Simulation summary

optB88-vdW//rev-vdW-DF2 run on reaction AlCl* + H* → Al* + HCl* on Al-terminated γ-TiAl(110) (remark: this method puts whole depositions too far uphill) finished: reaction energy (each species adsorbed separately) = 2.52 eV
optB88-vdW//rev-vdW-DF2 run on reaction Zn(C2H5)(hfac)* → Zn(hfac)* + C2H5* on Ru(0001), hfac: hexafluoroacetylacetonate (remark: this method puts whole depositions too far uphill) finished: reaction energy (each species adsorbed separately) = -0.20 eV